DFT results

With harmonic transition-state theory on r²SCAN+rVV10//rev-vdW-DF2, we obtain for N2H4(a) → NH2NH(a) + H(a) on the Ru(10-15) surface with a preadsorbed oxygen density of 8.9 atoms/nm² (in-plane cell area 1.35 nm²) (remark: the same calculation in rev-vdW-DF2 missed its lab check on clean surfaces' barriers; the layer rearranges into a higher form than its reference, and a lower one may exist; the search may have missed a lower arrangement of the layer) a log10(k1/s⁻¹), forward step, T = 200 °C of 0.0, a log10(k1/s⁻¹), forward step, T = 300 °C of 2.3, a log10(k1/s⁻¹), forward step, T = 400 °C of 4.0 and a log10(k_rev/s⁻¹) at 300 °C, per site at unit coverages of 7.6.